{"formula": "clean Co(0001)", "case": "ordered monolayer of the carboxylic acid C12H24O2 (R-COOH → RCOO* + ½ H2, R = undecyl), surface density 3.81 molecules per nm², 1 in each cell", "xc": "BEEF-vdW on rev-vdW-DF2 geometries", "remark": "not checked against measurements; uncertain by about 0.2 μB", "change in the ferromagnetic slab's spin magnetic moment on monolayer formation [μB per molecule]": 0.0}